First-principles data

Crystal	Space group	Case	Theory	Remark	Result
ceria (cerium dioxide)	-	interstitial Ta	r²SCAN	the spin is unsure; a lower state may be missing; this charge state isn't settled	local magnetic moment on the Ta atom in charge state +3, within its PAW sphere 0.69 μ_B
monoclinic zirconium dioxide	P2$_1$/c	interstitial Ta	r²SCAN	the spin is unsure; a lower state may be missing	local magnetic moment on the Ta atom in charge state +2, within its PAW sphere 0.41 μ_B
HfO2	Pca21	interstitial Ta	r²SCAN	the spin is unsure; a lower state may be missing	local magnetic moment on the Ta atom in charge state +4, within its PAW sphere 0.46 μ_B; local magnetic moment on the Ta atom in charge state +3, within its PAW sphere 0.96 μ_B; local magnetic moment on the Ta atom in charge state +2, within its PAW sphere 0.48 μ_B
trigonal tellurium	-	interstitial Ta	r²SCAN+rVV10	the spin is unsure; a lower state may be missing	local magnetic moment on the Ta atom in charge state 0, within its PAW sphere 0.29 μ_B